DFT results

Within LDA, Ru substituting for W in wolframite-type zinc tungstate (1/4 substitution) is found to have a net spin moment of the cell of 2 μB and a largest spin moment on one atom of 1.074 μB. Within LAK, intermetallic Rh2Sn3Pb (Fmm2) (remark: doubtful: it includes the strain energy of another functional's geometry) is found to have an energy of mixing from RhSn2 and RhPb2 in the I4/mcm structure of 20.64 meV/atom. Within rVV10, a neutral S vacancy (site 1 of 2) in TiP2S6 (R3) (36-atom cell, chemical potentials of the pure elements) is found to have a formation energy of 1.34 eV. Within rev-vdW-DF2, Ce2GeBr2 (P-3m1) (remark: doubtful: the average over energy may be far from the value at the Fermi level itself, and can even change the other way) is found to have a density of states within about 0.4 eV of the Fermi level of 2.916 states/eV per atom. Within r2SCAN+SOC, a neutral Zn vacancy in intermetallic IrZnGa4 (I4/mcm) (24-atom cell, chemical potentials of the pure elements) is found to have a formation energy of 0.86 eV. the ordered Mg0.4Cd0.6Se0.4Te0.6(0 1 0) surface (Imm2) (4.5 Å thick film) was studied in PET-MAD-S 1.6+D3(BJ) (machine-learned potential), where its surface energy equals 0.40 J/m2. A (100) surface slab of intermetallic W2RuNi (thickness ≈ 8 Å, indexed as {110} in the underlying tetragonal cell, Co substituted for the outermost Ni) was studied in HSE06, where its density of states within about 0.2 eV of the Fermi level equals 0.758 states/eV per atom. Within HSE06, a (11-20) film of Ba4CaTe5 (about 10 Å thick ({110} on the underlying cubic axes)) is found to have an electron affinity of 2.26 eV.